Computed values

With r2SCAN+rVV10, we obtain for HgBeTe2 (P-42c) an average volume per atom of 28 Å^3/atom.
Calculations on Mg5TeSe3S (R3m) with HSE06+D3 yield an average volume per atom of 20 Å^3/atom.
Calculations on Pd₃AuNb₂Te₁₂ (Pm, #6) with r2SCAN+rVV10 yield an average volume per atom of 26 Å^3/atom.
With r2SCAN+rVV10, we obtain for GdSb₁₇As₆TeS₃₅ (P1, #1) an average volume per atom of 25 Å^3/atom.
With r²SCAN, we obtain for BaPt3Sb2 (P-3m1) an average volume per atom of 23 Å^3/atom.
With r2SCAN+rVV10, we obtain for Ti₂SiC MAX phase an average volume per atom of 13 Å^3/atom.
Calculations on Pd₆In₂BH (Fm-3m, #225) with r²SCAN yield an average volume per atom of 14 Å^3/atom.
Calculations on Ag₂Hg₂SiSe₃S₂ (P1, #1) with DFT-LDA yield an average volume per atom of 23 Å^3/atom.